When Sn4Ge3C (Cm) is calculated with DFT-r2SCAN, the average distance from Ge to its 4 nearest neighbors is 2.520 angstrom and the average distance from C to its 4 nearest neighbors is 2.252 angstrom.
When Zn$_2$Ge$_2$AsSb$_3$ (C2) is calculated with DFT-r2SCAN, the average distance from Ge to its 4 nearest neighbors is 2.609 angstrom.
When Si$_6$CSn$_3$Ge$_2$ (C2) is calculated with DFT-r2SCAN, the average distance from Ge to its 4 nearest neighbors is 2.467 angstrom and the average distance from Sn to its 4 nearest neighbors is 2.555 angstrom.
We ran DFT-HSE06 on SnGe2Se6 (C2/c) and found that its average distance from Ge to its 4 nearest neighbors is 2.368 angstrom.
When SnGeTe (P2$_1$/m) is calculated with rVV10, the average distance from Ge to its 4 nearest neighbors is 2.734 angstrom.
When In$_4$PbGe$_3$Te$_4$ (Pm) is calculated with r²SCAN+D3(BJ), the average distance from Ge to its 4 nearest neighbors is 2.595 angstrom and the average distance from Pb to its 4 nearest neighbors is 2.747 angstrom.